Calculated properties

At the the study of doping limits (r²SCAN, against HSE06's band edges) level, cubic AcHO [F-43m, No. 216] shows a p-type doping limit above the valence-band top of 3.17 eV and a n-type doping limit below the conduction-band bottom of 0.87 eV.